Computed values

| compound | symmetry | system | method | result |
|---|---|---|---|---|
| TlCdRhCl6 | P312 | biaxially strained by +1% in the (10-10) plane | GW (G0W0 from PBEsol) | theoretical smallest direct gap 3.363 eV |
| CsCl-type RuAl | - | +1% equibiaxial strain in (110), other strain components zero | rSCAN | density of states within about 0.2 eV of the Fermi level 0.787 states/eV per atom; mean Fermi velocity 5.629 10⁵ m/s |
| BaInN | P4/nmm | - | WC | volume 23.5 Å³/atom |
| NiGaGe | P4/nmm | - | SG4 | density of states within about 0.2 eV of the Fermi level 0.381 states/eV per atom |
| VHf2NbC4 | Cmmm | - | DFT (PBEsol) | bulk modulus 274 GPa |
| Mo2Si3C5 | R3m | - | SevenNet-l3i5 (machine-learned potential) | bulk modulus 224 GPa |
| LaLuNi6Cu4 | P6/mmm | - | DFT (PBEsol) | elastic constant C33 288.2 GPa; elastic constant C44 65.18 GPa; highest zone-centre vibration of the computed cell 332.0 cm⁻¹; energy of mixing from LaNi3Cu2 and LuNi3Cu2 in the P6/mmm structure 4.318 meV/atom; Poisson's ratio (Hill average) 0.306; longitudinal speed of sound in a polycrystal 5.081 km/s |
| CdPO2Cl | P21/m | - | PBE0 | theoretical smallest direct gap 4.077 eV |
| Ba2N2F | C2/c | biaxially strained by -1% in the (001) plane | DFT (PBEsol) | volume 18.9 Å³/atom |
| Rb2K2BeAsP | R3m | uniaxial strain ∥ [11-20]: -3%, transverse dimensions constant | r2SCAN meta-GGA | lowest optical phonon at the zone centre (negative if imaginary) 38.81 cm⁻¹; mean electronic relative permittivity 4.122; long-wavelength refractive index (mean over directions) 2.030 |
| Ba4Pd4Te3Se | Imm2 | - | HSE06 hybrid DFT | volume 28.4 Å³/atom |
| O3-NaCoO2 | R-3m | biaxially strained by +2% in the (0001) plane | DFT-LDA | energy relative to the unstrained cell 8.769 meV/atom; mean in-plane stress, positive in tension 7.711 GPa |